DFT results

When SnRaNa2Se4 (space group I-42m, no. 121) is calculated with MS-PBEl, the mean atomic volume is 32.0 A^3/atom.
We ran DFT (LDA) on SnHgLa4AgMg (space group Pmmm, no. 47) and found that its mean atomic volume is 28.0 A^3/atom.
We ran DFT-r2SCAN on Zn2RhBa (space group R3m, no. 160) and found that its mean atomic volume is 23.6 A^3/atom.
When In2Se (space group P-3m1, no. 164) is calculated with PET-MAD-S 1.6 (machine-learned potential), the mean atomic volume is 28.0 A^3/atom.
When AlAg4Ti (space group Cmmm, no. 65) is calculated with DFT-PBEsol, the mean atomic volume is 16.1 A^3/atom.
We ran SevenNet-0 (machine-learned potential) on Al2CuNi (space group P4/mmm, no. 123) (remark: doubtful: it relaxed to a cell whose proportions differ from the given one's by over 8%) and found that its mean atomic volume is 12.8 A^3/atom.
When GaCoMnNb (space group F-43m, no. 216) is calculated with MACE-MPA-0 (machine-learned potential), the mean atomic volume is 13.5 A^3/atom.
When AgZn7Pt (space group Fmm2, no. 42) is calculated with PET-OMat-S (machine-learned potential), the mean atomic volume is 15.1 A^3/atom.